{"formula": "Si0.5Ge0.5(100)(2×1) with two H per dimer (one on each atom)", "case": "etch step (*Si)GeH3 + *Ge-H → *Si + *Ge + GeH4(g) (GeH4 leaving, with a neighbour's H; once the site has reacted with 2 H2), Ge site with initial Ge-H bond lengths of 1.53, 1.53 and 1.54 Å and Ge-Si of 2.40 Å, cleavage of the 2.40 Å bond, 1.22 nm² surface cell", "xc": "r2SCAN+rVV10", "remark": "one random arrangement of the alloy", "Ge-H distance at the transition state (a bond that the reaction forms) [Å]": 1.63, "Ge-H distance at the transition state (a bond that the reaction breaks) [Å]": 2.03, "Ge-Si distance at the transition state (a bond that the reaction breaks) [Å]": 3.21, "lower bound on the transition state's imaginary frequency [cm-1]": 270}